Simulation summary

crystal & space group & case & method & remark & shortest B-N bond length at the N core [Å] & length of the most extended boron–nitrogen bond at the nitrogen core [Å] \\
\hline
cubic boron nitride & F-43m & 30° Shockley partial, Burgers vector 1/6⟨112⟩, line along ⟨110⟩, glide plane (111), core structure: shuffle set, without the glide set's core column, dipole array with cores 12 Å apart & DFT (r2SCAN) & not checked against measurements & 1.48 & 1.65 \\